Simulation summary

chalcopyrite zinc silicon arsenide (No. 122); r2SCAN meta-GGA; bulk modulus B 77 GPa
La2ThS5 (No. 62); r2SCAN meta-GGA; bulk modulus B 72 GPa